First-principles data

CaSnTe2 [R-3m] | r2SCAN+rVV10 | calculated min. direct gap 1.32 eV
SmNiZn2 [Cmcm] | DFT-r2SCAN | electrical resistivity at 300 K 30.1 μΩ·cm
Y3ScO6 [Ia-3] | harmonic phonons in HSE06 (as a correction to r2SCAN's) | HSE06 mean phonon frequency ⟨ω⟩ 333 cm-1 | E_ZPE from HSE06 phonons 62.0 meV/atom | ω_min of primitive-cell-doubling phonons (HSE06, negative if imaginary) 78 cm-1 | phonon ω_max (HSE06) 635 cm-1
Hf2ZrO6 [Imma] | DFT-r2SCAN | volume 14.1 Å^3/atom
Tl2CdSiTe4 [I-42m], temperature: 600, bands: hse06, carriers: electrons, doping: 19 | AMSET without the carriers' screening of phonons (r2SCAN's bands fitted to HSE06's, with spin-orbit coupling) | n-type carrier mobility at 600 K computed with AMSET 11 cm²/(V s) | AMSET electron mobility along the second-best axis at 600 K 11 cm²/(V s) | relative contribution of polar optical phonons to electron scattering in the pure crystal at 600 K 96 % | intrinsic electron–polar-phonon scattering rate at 600 K 256.4 per ps | AMSET carrier mobility at an n-type doping level of 10¹⁹ cm⁻³ and T = 600 K 11 cm²/(V s) | AMSET n-type conductivity at 600 K for n = 10¹⁹ cm⁻³ 17 S/cm
Sr9Y2O12 [Cmmm] | r2SCAN+rVV10 | shear modulus 55 GPa | Young's modulus E 139 GPa
ZnSi2PN5 [Cm] | DFT-r2SCAN | compression modulus 178 GPa
FeNiB2 [Pmc2_1] | revTPSS (remark: the magnetic order is undecided) | largest site-resolved magnetic moment 0.47 μB | saturation magnetization 0.00 T | abs(P(EF)) 0.00 % | min(E_non-FM) − EFM -3 meV per magnetic atom
CdSb2 [P2_1/c] | strained cells' stresses (r2SCAN+rVV10) | longitudinal elastic constant supplied to AMSET 59 GPa
LiWAs [F-43m], spin-unpolarized | r2SCAN+rVV10 | crystal density 9.06 g/cm³ | E_coh per atom 3.96 eV/atom | DOS at EF 1.386 per eV per atom
Ti15MoN17Br15 [P4mm] | DFT-r2SCAN | compression modulus 28 GPa
Si3B4O12 [Fdd2] | r2SCAN+rVV10 | magnetic moment per atom 0.00 Bohr magnetons per atom